When an ordered monolayer of the alcohol C18H38O (R-OH → RO* + H*, R = octadecyl, H* on a surface anion) on bare GaN(10-10) (4.06 molecules per nm², 2 per cell) is calculated with BEEF-vdW on rev-vdW-DF2 geometries (remark: not checked against measurements), the reaction energy per molecule relative to the uncoated surface and gas-phase molecules (negative = favorable) is -3.40 eV. When the formation of the TaF3(NiPr2)⁺/F⁻ ion pair (cation rearranged) in electron collisions with free TaF4(NiPr2) molecules is calculated with r2SCAN-D4//ωB97X-D3(BJ) (remark: not checked against measurements), the thermochemical threshold at 0 K is 8.80 eV. We ran r2SCAN with semicore states on a Ga atom (bonded to 4 O at 1.80 to 1.92 Å) in amorphous GaZnO_x (Ga/Zn = 1/5) (quenched, defect-free, sample ID 3) (remark: such values missed their lab check; a learned potential made the glass) and found that its quadrupole interaction constant C_Q of the ⁷¹Ga nucleus is 13.7 MHz. When the reaction B-O + CH3OH → B-OCH3 + H-O of one molecule with one B-O bond in borophosphosilicate glass with three B and two P to 14 Si (modelled as Si28B6P4O75) (at one 1.36 Å bond picked as typical, with the attacked B bonded to 3 O, and the leaving O to 1 B and 1 Si at an angle of 139° to the bond) is calculated with r2SCAN+rVV10 (remark: this method missed its lab check on reaction energies; the glass is a bond-switching model), the energy of reaction from the separated gas molecule and glass, negative when energetically favored is -0.15 eV. We ran binary-encounter-Bethe (BEB) theory on G0W0 levels//ωB97X-D3(BJ) on gaseous BMe(NH2) (name: amido(methyl)boron) (remark: not checked against measurements) and found that its σ_ion (total, electron impact, 50 eV) is 7.84 Å², its σ_ion (total, electron impact, 70 eV) is 8.19 Å², its σ_ion (total, electron impact, 100 eV) is 7.89 Å², its σ_ion (total, electron impact, 200 eV) is 6.17 Å², its σ_ion (total, electron impact, 500 eV) is 3.59 Å² and its σ_ion (total, electron impact, 1000 eV) is 2.16 Å². We ran harmonic transition-state theory on RPBE//rev-vdW-DF2 on CHCHCCHCHC* dissociation into CHCHCCH* and CHC* on Rh(100) and found that its log10(kf/s⁻¹) at 200 °C is 1.6, its log10(kf/s⁻¹) at 300 °C is 3.6, its log10(kf/s⁻¹) at 400 °C is 5.1 and its log10 of the reverse rate constant in s⁻¹ at 300 °C, per site at unit coverages is 1.4. When an In atom (bonded to 5 O; 3.86 Å from the defect) at an O vacancy (charge 0; the missing O was bonded to 3 In; nearest metals In at 2.0 Å, In at 2.3 Å, In at 2.6 Å, Zn at 3.2 Å and Zn at 3.3 Å) in amorphous InZnO_x (In/Zn = 1/1) is calculated with r²SCAN (remark: such values missed their lab check, which had only other elements; a learned potential made the glass; it may ionize in a larger cell), the C_Q(¹¹⁵In) is -286 MHz and the quadrupolar asymmetry parameter ηQ is 0.37. We ran r²SCAN on silicon diffusing by the vacancy mechanism in HfC [Fm-3m] (substituting for Hf, as a complex with a vacant Hf site) and found that its Bader charge of Si in the lowest-energy configuration is 2.77 e, its magnetic moment of Si in the lowest-energy state is 0 Bohr magnetons, its relaxation volume Ω_rel of the lowest-energy state is 3.4 Å^3 and its shortest Si-C distance in the lowest-energy state is 1.81 Å. When Ge on La's site next to a vacancy of O in hexagonal La2O3 [P-3m1] (charge 0, spin 1/2, on the O site with 4 La at a mean 2.39 Å, about Cs symmetry, nucleus: La with 7 O at 2.40 to 2.74 Å, 5.59 Å from the atom with the most spin) is calculated with DD-PBE0 on HSE06 geometries (remark: this charge is never the stable one; the isotropic part lacks core polarization), the A_iso(¹³⁹La) is 10.1 MHz and the anisotropic ¹³⁹La hyperfine coupling constant b (A∥ = a + 2b) is 1.11 MHz. When the reaction SiH2I2* → SiH2I* + I* on Co/Si-terminated CoSi(100) precovered with 1.9 (Cp) per nm² (slab area 1.56 × 10⁻¹⁴ cm² per cell) is calculated with RPBE//rev-vdW-DF2 (remark: not checked against measurements; it may split as it lands), the energy of reaction with all species adsorbed separately is -0.43 eV. We ran ωB97M-V/SMD//B3LYP-D4 on Si-O bond breaking by HF2⁻(aq) in SiO2 modeled as a SiF3-OSiF3 cluster (1 M etchant, 3 more waters treated explicitly, associative channel) (remark: this method missed its lab check; rough, as its top isn't a saddle) and found that its activation free energy at 25 °C (largest rise from the reactants or any earlier minimum) is 21.1 kJ/mol, its log10 of the Eyring rate constant per bond (s⁻¹) at 25 °C and 1 M etchant is 9.1 and its dilute-limit log k at 25 °C (k = second-order Eyring rate constant per bond in M⁻¹ s⁻¹) is 9.1. When Ag on Zn's site next to Al on Zn's site in wurtzite ZnO [P63mc] (in its lowest form at each charge) is calculated with DD-r2SCAN (remark: not checked against measurements), the lowest diagonal component of the elastic dipole tensor in its principal axes, for charge state +1 and a Fermi level at the valence band edge (positive if it swells the crystal) is 0.3 eV, the intermediate principal value of the elastic dipole tensor (positive = expansive) for charge state +1, Fermi level at the VBM is 4.2 eV and the P1 in the +1 charge state for EF = Ev (elastic dipole principal values ordered P1 ≥ P2 ≥ P3, positive for dilatation of the crystal) is 7.6 eV. When O_C substitutional defect at a 30° Shockley partial with C core in SiC [F-43m] (Burgers vector 1/6⟨112⟩, line along ⟨110⟩, glide plane (111), core structure: glide set, with its core atoms paired along the line, one defect per 12.3 Å of line) is calculated with dielectric-dependent r2SCAN hybrid on r2SCAN geometries (remark: the same calculation in r2SCAN missed its lab check in Si), the binding energy to the dislocation (positive = attractive) for a mid-gap Fermi level, charge state +1 at the core and +2 in the bulk is 2.98 eV. When an O atom (bonded to 1 In, 1 Ga and 1 Zn; 3.94 Å from the defect) at an O vacancy (charge +2; the missing O was bonded to 1 In and 2 Ga; nearest metals Ga at 1.7 Å, Ga at 2.2 Å, In at 2.3 Å, Zn at 3.1 Å and In at 3.3 Å) in amorphous 2:1:1 indium-gallium-zinc oxide is calculated with HSE06 on r2SCAN geometries (remark: such values missed their lab check; a learned potential made the glass; includes a lasting rearrangement of the glass), the ¹⁷O quadrupolar coupling constant C_Q is 6.16 MHz. We ran HSE06 ΔSCF on r2SCAN geometries on a pair made of a nitrogen dopant on an oxygen site and a lanthanum dopant on a zirconium site in ordered Hf0.5Zr0.5O2 [Pc] (polar orthorhombic phase, Hf and Zr in alternate (001) planes, charge 0, on the O site with 2 Zr at 2.04 to 2.16 Å and 1 Hf at 2.13 Å, atom: Hf with 6 O at 2.00 to 2.25 Å and 1 N at 2.14 Å, 2.1 Å from the defect) (remark: such values missed their lab check, which had only other elements; the frozen core may make Hf's shifts 10 to 20% too large) and found that its Hf 4f BE shift vs. pristine crystal is -0.24 eV. We ran optB88-vdW//rev-vdW-DF2 on the reaction tmeda* → CH3N(CH2)CH2CH2N(CH3)CH3* + H* on Al-terminated NiAl(100) (tmeda: tetramethylethylenediamine) (remark: not checked against measurements) and found that its energy of reaction with all species adsorbed separately is -0.74 eV.